DFT results

With r²SCAN+rVV10 on rescaled rev-vdW-DF2 geometries, we obtain for subsurface interstitial N under the Mo(100) surface (the most weakly bound atom of an adsorbed layer of 5.0 N atoms/nm² (4 per cell), with the others left on the surface, most stable site up to 2.15 Å deep) (remark: the same calculation in rev-vdW-DF2 missed its lab check on pure metals) an energy relative to N on the surface of 2.49 eV.